Computed values

Formula & Symmetry & Case & Functional & Remark & Result \\
\hline
bare Cu(111) & - & O atom (in C6H5CoO; bonded to C) of the adsorbed product of the step CoCp(CO)2 → Co(C5H5)(CO)* + CO*, coverage 1.14 per nm² & r²SCAN on r²SCAN+rVV10 geometries & not fully relaxed in its magnetic state; the product may have lower forms & ground-state Bader charge of O -1.17 e; Q$_{Bader}$ of O (final state, incl. core-hole charge) -0.76 e; ΔN$_{Bader}$ of the adsorbate (core-hole state minus ground state, overestimates charge transfer) 0.85 \\
amorphous SiO$_{2}$ surface at a coverage of 4.1 OH per nm² & - & surface O atom (bonded to H and Si, and to Ru of the adsorbate; donating an H bond to O; 1.6 Å below the adsorbate-free surface's top heavy atom) beside the adsorbed product of the step O-H* + O-Ru(EtCp)* → (O)2Ru* + EtCpH (earlier: Ru(EtCp)(dmpd) binds at O-H and loses dmpd as Hdmpd; dmpd = 2,4-dimethylpentadienyl), coverage 0.69 × 10¹⁴ cm⁻² & r²SCAN on r²SCAN+rVV10 geometries & one small patch, and a learned potential made the glass; the surface is metastable, as it has a lower form; the product may have lower forms & ground-state Bader charge of O -1.42 e; Q$_{Bader}$ of O (final state, incl. core-hole charge) -0.88 e \\
clean Rh(111) & - & O atom (in C5H7O2; bonded to C, and to 2 Rh of the surface) of the adsorbed product of the step Cu(acac)2 → Cu(acac)* + acac*, coverage 1.01 × 10¹⁴ cm⁻² & r²SCAN on r²SCAN+rVV10 geometries & the product may have lower forms & ground-state Bader charge of O -1.02 e; Q$_{Bader}$ of O (final state, incl. core-hole charge) -0.71 e; ΔN$_{Bader}$ of the adsorbate (core-hole state minus ground state, overestimates charge transfer) 0.82 \\
hydroxylated wurtzite ZnO(10$\bar{1}$0) (OH_t 3.0 nm⁻², OH_br 3.0 nm⁻², H$_{2}$O 3.0 nm⁻²) & - & surface O atom (bonded to Zn, and to Ta of the adsorbate; accepting an H bond from O; level with the adsorbate-free surface's top heavy atom) beside the adsorbed product of the step O-H* + Ta(NMe2)5 → O-Ta(NMe2)4* + HNMe2, coverage 0.75 × 10¹⁴ cm⁻² & r²SCAN on r²SCAN+rVV10 geometries & the product may have lower forms & ground-state Bader charge of O -1.20 e; Q$_{Bader}$ of O (final state, incl. core-hole charge) -0.74 e \\
NH$_{2}$/H-terminated Si(100)-(2×1) (one of each per dimer, all NH$_{2}$ on the same side of the dimer row) & - & O atom (in CO2; bonded to C, and to Si of the surface) of reacted CO2 (inserted into a surface Si-Si bond), coverage 0.85 × 10¹⁴ cm⁻² & r²SCAN on r²SCAN+rVV10 geometries & other products may be lower & ground-state Bader charge of O -1.41 e; Q$_{Bader}$ of O (final state, incl. core-hole charge) -0.83 e; ΔN$_{Bader}$ of the adsorbate (core-hole state minus ground state, overestimates charge transfer) 0.36 \\
monoclinic ZrO2 & P21/c & Sc on Zr's site next to a vacancy of O, charge +1, on the O site with 3 Zr at 2.05 to 2.16 Å, atom: O with 2 Zr at 2.01 to 2.12 Å and 1 Sc at 2.14 Å, 2.1 Å from the defect & r2SCAN & - & ground-state Bader charge of O -1.31 e; shift in the QTAIM atomic charge of O from its value in the defect-free crystal -0.01 e \\
α-quartz GeO$_{2}$ & - & ($\mathrm{Y_{Ge}}$–$\mathrm{V_{O}}$) defect complex, charge +1, atom: O with 3 Ge at 1.89 to 1.93 Å, 1.9 Å from the defect & r2SCAN & - & ground-state Bader charge of O -1.28 e; shift in the QTAIM atomic charge of O from its value in the defect-free crystal -0.02 e \\
β-Ga2O3 & C2/m & Zr on Ga's site next to a vacancy of Ga, charge -2, on the Ga site with 4 O at 1.84 to 1.87 Å, atom: O with 3 Ga at 1.89 to 1.94 Å, 2.0 Å from the defect & r2SCAN & - & ground-state Bader charge of O -1.27 e; shift in the QTAIM atomic charge of O from its value in the defect-free crystal 0.04 e \\
monoclinic HfO$_{2}$ & - & ($\mathrm{Mg_{Hf}}$–$\mathrm{Y_{Hf}}$) defect complex, charge -1, atom: O with 1 O at 1.50 Å, 1 Mg at 2.08 Å, 1 Hf at 2.21 Å and 1 Y at 2.85 Å, 2.1 Å from the defect & r2SCAN & - & ground-state Bader charge of O -0.75 e; shift in the QTAIM atomic charge of O from its value in the defect-free crystal 0.54 e \\
clean Co(0001) & - & O atom (bonded to C, and to Co of the surface; one of 2 alike) of intact adsorbed CoCp(CO)2, coverage 1.19 × 10¹⁴ cm⁻² & r²SCAN on r²SCAN+rVV10 geometries & - & ground-state Bader charge of O -1.15 e; Q$_{Bader}$ of O (final state, incl. core-hole charge) -0.77 e; ΔN$_{Bader}$ of the adsorbate (core-hole state minus ground state, overestimates charge transfer) 0.86 \\
TiN(001)–amorphous Ta$_{2}$O$_{5}$–TiN(001) junction with O added at an areal density of 5.2 nm⁻² & - & added O atom (bonded to 2 Ti at 1.82 to 1.95 Å and 1 Ta at 2.18 Å; 1.8 Å into the amorphous Ta2O5 from the electrode's outer plane) at interstitial O (1.8 Å into the amorphous Ta2O5 from the electrode's outer plane) in a stack & r2SCAN & one small model of the interface; includes a wider rearrangement of the stack & ground-state Bader charge of O -1.11 e; number of extra electrons on the core-ionised atom in bands within approximately 1 eV of the Fermi level 0.00 \\
sapphire (Al$_{2}$O$_{3}$) & - & ($\mathrm{Ga_{Al}}$–$\mathrm{V_{O}}$) defect complex, net charge -2 e & r2SCAN & - & mean Bader charge on 2 O atoms at 2.0 Å from the defect centre -1.61 e; QTAIM charge of a single O atom 2.2 Å away from the defect centre -1.64 e; QTAIM charge of a single O atom 2.5 Å away from the defect centre -1.66 e; QTAIM charge of a single Al atom 2.5 Å away from the defect centre 2.41 e; QTAIM charge of a single O atom 2.6 Å away from the defect centre -1.65 e; q$_{Bader}$(Al) for one atom 2.8 Å from the defect center (lower of 2 distinct values at this distance) 2.31 e \\